Within PBEsol, ordered Hf0.5Zr0.5O2 (No. 14) is found to have an energy relative to the P-4m2 structure of 34.04 meV/atom.